Computed values

Task: estimate the r2SCAN meta-GGA result for an In atom (bonded to 4 O; 2.51 Å from the defect) at an O vacancy holding one H (charge +1; as H on metal; the missing O was bonded to 1 In, 1 Ga and 1 Zn; nearest metals Ga at 1.6 Å, Zn at 2.1 Å, In at 2.5 Å, Zn at 3.0 Å and In at 3.6 Å) in amorphous InGaZnO4 of low density (5.24 g/cm³) (remark: such values missed their lab check, which had only other elements; a learned potential made the glass; the sign means little, as η is near 1).
Answer: ¹¹⁵In quadrupole coupling C_Q (eQV_zz/h) 377 MHz and electric-field-gradient (EFG) asymmetry η 0.97